Task: estimate the PBEsol result for a homoepitaxial Ru adatom at the A step of Ru(0001) (square microfacet, Mn in every third edge site) (remark: the added element's arrangement is assumed).
Answer: minimum Ru distance at the step's foot 2.45 Å, QTAIM charge at the foot of the step -0.04 e and magnitude of the Hirshfeld-partitioned spin moment at the step foot 0.00 μB

Q: What does optB86b-vdW on r²SCAN geometries give for Cd on Ta's site in TaN (P-6m2) (remark: not checked against measurements; a structure wasn't relaxed in its final electronic state)?
A: The dissolution energy of Cd with elemental bulk Cd and Ta as reference states is 5.36 eV.

Task: estimate the HSE06 ΔSCF on r²SCAN geometries result for the Bi_{Ge}-S_{Ge} complex in Ge-I (at the measured lattice, charge +1, atom: Ge with 1 S at 2.40 Å and 3 Ge at 2.44 to 2.47 Å, 2.4 Å from the defect) (remark: such values missed their lab check; one k-point can split like atoms by about 0.3 eV).
Answer: Ge 2p BE shift vs. pristine crystal 0.80 eV

Q: What does harmonic transition-state theory on rev-vdW-DF2 give for HCN* → CH* + N* on Si-terminated TaSi2(10-12) with 7.9 Si/nm² preadsorbed (in-plane cell area 1.53 nm²) (remark: this method missed its lab check on clean surfaces' barriers; the surface itself rearranges)?
A: The log10 of the reverse rate constant in s⁻¹ at 300 °C, per site at unit coverages is -3.8.

Task: estimate the rev-vdW-DF2 result for the dissociation of adsorbed Ir(CH2CHCH2)(CO)3 into adsorbed Ir(CH2CCH2)(CO)3 and H on O-precovered Ir(211) (7.7 O atoms per nm²) (in-plane cell area 1.82 nm²) (remark: the barrier may be too high, as the path starts above the reactants' lowest state).
Answer: dTS(C-H), breaking bond 1.53 Å, absolute value of the transition-state imaginary frequency, frozen slab 758 1/cm, q_Bader(ads) at the TS -0.02 e and zero-point energy correction to the forward activation energy -0.12 eV

Q: What does r²SCAN give for antipolar orthorhombic (Pbca) HfO2 with N on 3.12% of the anion sites and compensating vacancies on 1.56% of the O sites (clamped to the polar phase's (111) plane at -2% biaxial strain, in its own lowest orientation, Hf32O61N2 cell) (remark: not checked against measurements)?
A: The minimum pseudocubic lattice parameter is 4.973 Å, the median of the three pseudocubic lattice parameters is 5.053 Å and the longest pseudocubic lattice constant is 5.191 Å.

Q: What does DD-RSH-CAM give for Pd on In's site in InAl7N8 (Cm) (an ordered alloy)?
A: The q_max (stable charge states) is 2 e.

Q: What does rev-vdW-DF2 on r²SCAN+rVV10 geometries give for the reaction Si-O + CH3OH → Si-OCH3 + H-O of one molecule with one Si-O bond in amorphous SiOCN network in which 11% of the atoms are hydrogen (simulation cell Si40O40N18C10H14) (one typical bond, r = 1.6 Å, θ(Si–O–Si) = 120°, nearest neighbors of attacked Si: 3 O and 1 C, of leaving O: 2 Si) (remark: barely checked against measurements; the glass is a bond-switching model; probably about 0.2 eV too low, to judge by coupled cluster on molecules; the attacked bond doesn't fully break; a higher saddle may lie on the way)?
A: The ETS (vs. free gas + empty glass) is 2.10 eV and the barrier height from the molecule's lowest-energy configuration adjacent to the bond is 2.90 eV.

Task: estimate the PBEsol on HSE06 geometries result for the Cl_{O}-N_{O} complex in monoclinic ZrO2 (charge +1, spin 1/2, on the O site with 3 Zr at a mean 2.09 Å and the O site with 3 Zr at a mean 2.09 Å, about C1 symmetry, nucleus: Zr with 6 O at 2.06 to 2.30 Å and 1 N at 2.16 Å, 2.16 Å from the atom with the most spin) (remark: this charge is never the stable one; the isotropic part lacks core polarization).
Answer: ⁹¹Zr dipolar hyperfine term T (A∥ = a_iso + 2T) -1.71 MHz

Task: estimate the HSE06 result for the N_{B}-H_{i} complex in h-BN (P6_3/mmc, #194) (at the measured lattice, charge -2, spin 1/2, about C1 symmetry, nucleus: N with 1 N at 1.35 Å and 2 B at 1.50 to 1.56 Å, part of the defect and with the most spin).
Answer: ¹⁴N isotropic hyperfine coupling constant 25.6 MHz, ¹⁴N dipolar HFCC A_dip (A∥ = A_iso + 2A_dip) 28.8 MHz, ¹⁴N quadrupole coupling constant e²qQ/h 3.70 MHz, EFG asymmetry parameter η 0.73, spin density integrated over the atom's Voronoi cell 0.516 electrons and s-orbital spin population in the atom's PAW sphere 0.015 electrons

Task: estimate the r²SCAN-D4//ωB97X-D3(BJ) result for the ligand redistribution RhCl3(g) + SiH2I2(g) → RhCl2I(g) + SiH2ClI(g) (remark: not checked against measurements; a ground state's spin is unsure).
Answer: activation enthalpy at 298 K relative to the separated reactants on the singlet surface -49.1 kJ mol⁻¹

Task: estimate the r²SCAN+rVV10 result for the reaction Ge-O + CH3OH → Ge-OCH3 + H-O of one molecule with one Ge-O bond in amorphous GeO2 (at one 1.76 Å bond picked as typical, with the attacked Ge bonded to 4 O, and the leaving O to 2 Ge at an angle of 116° to the bond, with the molecule beside it, before it reacts) (remark: a learned potential made the glass).
Answer: interatomic distance from the attacked Ge center to the leaving-group O 1.80 Å, internuclear distance r between the attacked germanium and the oxygen of the attacking molecule 2.16 Å, internuclear distance r from the transferred H to the O of the attacking molecule 0.98 Å and internuclear distance r from the migrating H to the leaving-group O 2.50 Å

Task: estimate the HSE06//r²SCAN+rVV10 result for the reaction OH(surface) + 1/2 F2(g) → F(surface) + 1/2 O2(g) + 1/2 H2(g) on α-quartz SiO2(10-10) with 7.6 vicinal silanols per nm², after replacing 5.3 OH per nm² by F (surface area of 1.31 nm² per cell) (remark: not checked against measurements).
Answer: mean energy of reaction for building up this coverage from zero -0.51 eV

Q: What does rev-vdW-DF2 give for Al(acac)(CH3) on the Al-terminated Ni2Al3(10-11) slab (acac: acetylacetonate)?
A: The largest C-O bond length inside the adsorbate is 1.49 Å.

Q: What does r²SCAN ΔSCF on r²SCAN+rVV10 geometries give for a Sn atom (bonded to 2 Cl, and to O of the surface) of intact adsorbed SnCl2 on hydroxylated α-Al2O3(0001) termination with 15.3 μ-OH/nm² (surface coverage 0.73 nm⁻²) (remark: not checked against measurements)?
A: The XPS chemical shift of Sn 3d5/2 vs. Sn bonded to 2 Cl in SnCl2(g) is -3.34 eV, the ΔBE_initial(Sn 3d5/2) vs. Sn bonded to 2 Cl in SnCl2(g) is -2.19 eV and the final-state contribution to the Sn 3d5/2 core-level shift relative to Sn bonded to 2 Cl in gas-phase SnCl2 is -1.15 eV.

Q: What does RPBE on r²SCAN geometries give for a recoiling W atom in WSe2 (2H polytype, bonded to 6 Se, 150-atom cell at 0 K, at r2SCAN+rVV10's lattice, kicked about 3° off the line of one of its bonds, away from that neighbour, 42° from pointing at a bonded neighbour, 47° from the c axis, on a line that passes 1.4 Å from the Se atom 3.9 Å ahead, one trajectory after a recoil of 24.8 eV) (remark: not checked against measurements)?
A: The highest potential energy of any trajectory frame, referenced to the ideal crystal is 18.75 eV.

Task: estimate the HSE06 result for Ga on Si's site near the interface of Si3N4 on the polar faces of GaN (1.7 Å into the amorphous Si3N4 from interface 1, the Ga face, (0001), of GaN against Si3N4, at a site bonded to 4 N) (remark: one site in one model; this method missed its lab check).
Answer: isotropic 14N hyperfine parameter at the most spin-polarized atom in charge state 0 23.0 MHz

Q: What does RPBE ΔSCF on r²SCAN+rVV10 geometries give for a Cl atom (in ClMoO2; bonded to Mo) of the adsorbed product of the step MoO2Cl2 → MoO2Cl* + Cl* on bare Ni(111) (coverage 1.20 per nm²) (remark: not checked against measurements; the product may have lower forms)?
A: The Cl 2p3/2 binding energy shift relative to Cl bonded to Mo in gas-phase MoO2Cl2 (work function of the adsorbate-free surface added) is -3.06 eV.

Task: estimate the harmonic transition-state theory on optB88-vdW//rev-vdW-DF2 result for the reaction of adsorbed MoCl5 with adsorbed SiI3 to adsorbed MoCl4 and adsorbed SiClI3 on Si-terminated hexagonal MoSi2(10-11) (remark: the same calculation in rev-vdW-DF2 missed its lab check on barriers; the surface itself rearranges; an adsorbate has partly split; the path may rise further; a much lower path may exist; only an estimate, as no saddle converged).
Answer: log10 k_fwd (s⁻¹ per site, unit coverages) at 200 °C -3.3, log10 k_fwd (s⁻¹ per site, unit coverages) at 300 °C -0.4 and log10 k_fwd (s⁻¹ per site, unit coverages) at 400 °C 1.5

Q: What does HSE06 on r²SCAN geometries give for an extra Pd atom in hydrogenated amorphous silicon nitride (SiN:H) with 20% H (Fermi level at mid-gap) (remark: not checked against measurements; the glass is a bond-switching model; the guest binds to a flaw of the glass in some cells)?
A: The preferred charge state is 0.00 e.

Task: estimate the HSE06 ΔSCF on r²SCAN+rVV10 geometries result for an N atom (in C12H33HfN4; bonded to H, 2 C and Hf) of reacted Hf(NEtMe)4 (turned into C12H33HfN4 (with H from the slab, on Ga and O)) on amorphous InGaZnO4 bearing 6.9 OH groups per square nanometer (surface coverage 0.43 nm⁻²) (remark: its lab check passed, but had no case like this; one small patch, and a learned potential made the glass; the surface is metastable, as it has a lower form; other products may be lower).
Answer: N 1s BE (vs. E_vac of the adsorbate-free surface, one-point calibration to experiment) 404.51 eV

Task: estimate the r²SCAN ΔSCF on r²SCAN+rVV10 geometries result for an F atom (bonded to Mo, and to Mg of the surface; one of 4 alike) of intact adsorbed MoF6 on clean MgO(100) (surface coverage 0.71 nm⁻²) (remark: not checked against measurements; a bond of the surface opens; less sure, as electrons probably drifted into a level that the hole pulls down).
Answer: F 1s binding energy shift relative to F bonded to Mo in gas-phase MoF6 -3.21 eV and core-hole screening part of the F 1s CLS relative to F bonded to Mo in an isolated MoF6 molecule -1.11 eV

Q: What does RPBE ΔSCF on r²SCAN+rVV10 geometries give for a C atom (in C5H13O2Si; bonded to 3 H and C) of reacted Si(nPr)(OMe)3 (split into C5H13O2Si (on W) and CH3O (on W)) on pristine tungsten (110) substrate (surface coverage 0.67 nm⁻²) (remark: not checked against measurements; other products may be lower; the hole is probably overscreened in this small cell; a charge-transfer final state, so the main line may lie higher)?
A: The core-level C 1s binding-energy shift (relative to C bonded to 3 H and C in gaseous Si(nPr)(OMe)3, after adding the adsorbate-free surface's work function) is -0.24 eV.

Task: estimate the r²SCAN-D4//rev-vdW-DF2 result for the sublimation 1/2 Nb2(OiPr)8(OMe)2(s) → NbC13H31O5(g) (P-1 molecular crystal, 1 f.u. per primitive unit cell, hypothetical packing using the Ta analogue as template) (remark: the same calculation in rev-vdW-DF2 missed its lab check on differences between like compounds).
Answer: ΔE_sub (static, no vibrations) 131.3 kJ mol⁻¹ and enthalpy of sublimation at 298 K 127.4 kJ mol⁻¹

Task: estimate the r²SCAN ΔSCF result for a Ga atom (neighbours O at 1.83, 1.84 and 1.87 Å; H at 1.62 Å; nearest metal Ga at 3.00 Å; 1.44 Å from the defect) at an O vacancy holding one H (charge -1; as H on metal; the missing O was bonded to 1 In and 3 Ga; nearest metals Ga at 1.4 Å, Ga at 2.0 Å, Ga at 2.3 Å, In at 3.1 Å and Ga at 3.3 Å) in In-Ga-O in the amorphous phase (In:Ga at. ratio 1:2) (remark: not checked against measurements; a learned potential made the glass; metals trap two of the electrons, and in HSE06 such forms are almost never as stable as charge +1; without the cell's charged background, about 0.2 eV higher per unit of positive charge).
Answer: Ga 2p XPS binding energy shift vs. the mean over Ga atoms in the defect-free film 0.06 eV

Task: estimate the r²SCAN+rVV10 result for a ferroelectric Pca2_1 HfO2(001) film sandwiched between Ti-terminated TiB2(0001) electrodes under short-circuit conditions (single-domain film of 8 cation layers, sharp interfaces, TiB2 (AlB2 structure) strained to the film lattice, P relative to cubic fluorite) (remark: not checked against measurements).
Answer: bulk-normalized out-of-plane polarization at the film's midplane 93 %

Q: What does B3LYP-D4/C-PCM give for the second transition state in the aqueous cleavage of the Si-Si bond of Si(OH)3-Si(OH)3 (a cluster model of silicon) by OH⁻ (3 further explicit waters, etchant at 1 mol/L, associative path; at this point: Si-Si breaks)?
A: The Si–Si distance to the leaving group is 2.974 Å and the imaginary frequency (absolute value) is 142 1/cm.

Q: What does r²SCAN on HSE06 geometries give for the Zr_{Y} defect in cubic Y2O3 (Ia-3, #206) (charge 0, spin 1/2, on the Y site with 6 O at a mean 2.28 Å, about C3 symmetry, nucleus: O with 1 Zr at 2.25 Å and 3 Y at 2.29 to 2.33 Å, 2.25 Å from the atom with the most spin, mean of 3 alike) (remark: in a test radical the isotropic part was over 25% off the all-electron value)?
A: The ¹⁷O A_iso is -4.62 MHz and the A_dip(¹⁷O) (A∥ = A_iso + 2A_dip) is -1.52 MHz.

Q: What does LDA on r²SCAN+rVV10 geometries give for the Mo(110)/w-Al0.67Sc0.33N(0001)/Mo(110) capacitor in short circuit (8 cation planes thick, ordered alloy with zigzag chains of the rarer cation, bcc Mo strained to fit the film, abrupt single-domain model, polarized from bottom to top, with one N vacancy in the layer of cation plane 5 from the bottom, one per 83 Å², neutral cell) (remark: not checked against measurements)?
A: The uncorrected vacancy formation energy referenced to N2 at 0 K is 4.75 eV.

Q: What does HSE06 on r²SCAN+rVV10 geometries give for Ca-Sn codoped zincblende GaN with 12.5% and 12.5% of the cations replaced, respectively (0 GPa, Ga36Ca6Sn6N48 quasirandom supercell, single configuration) (remark: this method missed its lab check)?
A: The computed band gap (counting any defect levels) is 1.9 eV.

Task: estimate the r²SCAN on r²SCAN+rVV10 geometries result for a Cl atom (bonded to 3 Ta of the surface) of reacted SiMe3Cl (split into C3H9Si (on Ta) and Cl (on Ta)) on bare Ta(110) (coverage 0.81 per nm²) (remark: other products may be lower).
Answer: Bader charge on Cl in the ground state -0.75 e, q_Bader(Cl) with the core hole (hole charge included) -0.18 e and increase in the adsorbate's Bader electron population with the core hole (an overestimate of the charge transfer) 0.47

Q: What does rev-vdW-DF2 give for Al(hfac)(CH3)2(ads) → Al(CH3)2(ads) + hfac(ads) on Rh(100) (hfac: hexafluoroacetylacetonate) (remark: this method puts whole depositions too far uphill)?
A: The reaction energy at infinite separation of the adsorbed species is 0.68 eV.